Simulation summary

We ran r²SCAN+D3(BJ)-ATM on a (100)-oriented surface of Zr<sub>2</sub>Ag<sub>3</sub> [P4/nmm, tetragonal] (3.5 Å slab) and found that its electronic density of states near the Fermi level (within about 0.2 eV) is 0.864 states/eV per atom. When the (100) surface of Pt6Ag5 [C2/m] (14.7 Å film) is calculated with r²SCAN+SOC, the electronic density of states near the Fermi level (within about 0.2 eV) is 0.735 states/eV per atom.